Ti3O3N2 (Cmcm), Al on Ti's site / the study of a defect (r2SCAN, along one configuration coordinate) / HR factor of the defect 10.8 / room-temperature linewidth of the acceptor emission band 0.57 eV